Calculated properties

GGA-PBEsol run on CoPdSi2 (P21), (001) surface, 13.8 Å film finished: electronic density of states near the Fermi level (within about 0.2 eV) = 0.447 states/eV per atom
GGA-PBEsol run on ScNbInC (P6_3mc, #186), (10-10) face, 14.1 Å thick finished: electronic density of states near the Fermi level (within about 0.2 eV) = 0.588 states/eV per atom
GGA-PBEsol run on fcc aluminium, (311) face, 6.1 Å thick finished: electronic density of states near the Fermi level (within about 0.2 eV) = 0.365 states/eV per atom
GGA-PBE run on hafnium(IV) carbide, (001) thin film, thickness of about 12 Å, with substitution of the outermost Hf by Zr finished: electronic density of states near the Fermi level (within about 0.2 eV) = 0.158 states/eV per atom
GGA-PBE run on SrZrTe6 (Amm2), sheet, 1 layer finished: electronic density of states near the Fermi level (within about 0.2 eV) = 0.340 states/eV per atom
DFT-LDA run on 1T-TiSSe (P3m1, #156), 2D form, 2-layer stack finished: electronic density of states near the Fermi level (within about 0.2 eV) = 0.260 states/eV per atom
rev-vdW-DF2 run on TiNbGa2 (Pmmm, #47) finished: electronic density of states near the Fermi level (within about 0.2 eV) = 0.514 states/eV per atom, avg. Fermi velocity vF = 4.632 10⁵ m/s
PBE+D3(BJ) run on fcc copper, (001) face, 7.1 Å thick finished: electronic density of states near the Fermi level (within about 0.2 eV) = 0.311 states/eV per atom
r²SCAN run on GeSiCSn (R3m), (11-20) surface, 5.7 Å film finished: electronic density of states near the Fermi level (within about 0.2 eV) = 0.424 states/eV per atom
GGA-PBE run on ReRu3 (P6_3/mmc, #194), (0001) face, 4.3 Å thick finished: electronic density of states near the Fermi level (within about 0.2 eV) = 1.256 states/eV per atom
GGA-PBEsol run on ordered Ta0.5Nb0.5C (R-3m, #166), (11-20) face, 7.9 Å thick finished: electronic density of states near the Fermi level (within about 0.2 eV) = 0.478 states/eV per atom
GGA-PBE run on TiNbGe4 (F222, #22), (110) face, 8.7 Å thick finished: electronic density of states near the Fermi level (within about 0.2 eV) = 0.718 states/eV per atom